Simulation summary

formula; system; method; remark; result
(Sc + P)-doped rutile TiO2 (16-f.u. cell, Ti sites substituted with 1 Sc and 1 P); lowest arrangement found, stress-free, space group Fmm2; r2SCAN+rVV10; not checked against measurements; largest deviation of O from its ideal lattice site 0.23 Å
gaseous SeO3; name: selenium trioxide; binary-encounter-Bethe (BEB) theory on G0W0 levels//ωB97X-D3(BJ); not checked against measurements; "total electron-impact ionization cross section at 200 eV 6.31 Å²; total electron-impact ionization cross section at 500 eV 3.95 Å²; total electron-impact ionization cross section at 1000 eV 2.45 Å²"
h-BN; nearest-neighbor Be(B)–Si(B) pair, at the measured lattice, charge +1, spin 1/2, about C1 symmetry, nucleus: N with 3 B at 1.42 to 1.45 Å, 2.45 Å from the atom with the most spin; HSE06; -; "smallest-magnitude principal value of the ¹⁴N hyperfine tensor -0.51 MHz; intermediate-magnitude principal value of the ¹⁴N hyperfine tensor -1.01 MHz; largest-magnitude principal component of the nitrogen-14 hyperfine interaction 7.21 MHz; core-polarization contribution to the ¹⁴N isotropic hyperfine coupling constant -2.77 MHz"
SiH3N(CH3)2 adsorbed on Si-terminated tetragonal MoSi2(112) precovered with 8.1 Cl per nm²; 1.24 nm² cell; optB88-vdW//rev-vdW-DF2; "the same calculation in rev-vdW-DF2 missed its lab check on clean surfaces; the surface itself rearranges; the layer has a lower arrangement that the search missed; may include a further rebuilding of the surface"; surface binding energy of the adsorbate, Eb (negative if bound) -0.66 eV
monoclinic HfO2; nearest-neighbor Y(Hf)–Zr(Hf) pair, charge 0, spin 1/2, about C1 symmetry; HSE06; -; "N↑ − N↓ summed over all Hf atoms -0.03 electrons; N↑ − N↓ summed over all O atoms 1.04 electrons; N↑ − N↓ summed over all Y atoms 0.00 electrons; N↑ − N↓ summed over all Zr atoms 0.00 electrons"
W(110) (clean surface); "C atom (bonded to 2 H, C and Al, and to W of the surface; C-C 1.53 Å, C-Al 1.99 Å, C-surface W 2.77 Å; one of 2 alike) of intact adsorbed AlEt3, coverage 0.88 per nm²"; RPBE ΔSCF on r2SCAN+rVV10 geometries; "not checked against measurements; at best metastable, as a reacted form is lower"; core-level C 1s binding-energy shift (relative to C bonded to 2 H, C and Al in gaseous AlEt3, after adding the adsorbate-free surface's work function) -1.05 eV
amorphous InGaO_x (In/Ga = 1/5); "O atom (bonded to 3 Ga; 2.77 Å from the defect) at an O vacancy holding two H (charge 0; as two H on metals; the missing O was bonded to 3 Ga; nearest metals Ga at 1.9 Å, Ga at 2.0 Å, Ga at 2.1 Å, Ga at 3.7 Å and Ga at 3.9 Å)"; r2SCAN; "not checked against measurements; a learned potential made the glass; with the core hole its sign may differ"; "initial-state O 1s core-level binding energy shift relative to the O average in the defect-free film 0.09 eV; initial-state oxygen 1s core-electron binding energy minus that of the same atom without the defect 0.08 eV"
extra O atom at an interstitial site near the amorphous Al2O3/amorphous SiO2 interface; 0.1 Å into the amorphous SiO2 from interface 2, bonded to 1 Al + 1 O at charge +1, bonded to 3 Al at charge -2; HSE06; "one site in one model; a metastable level; this method missed its lab check"; "-1/-2 CTL referenced to the VBM of amorphous SiO2 1.72 eV; trap depth below the conduction band of amorphous SiO2, -1/-2 transition 5.76 eV"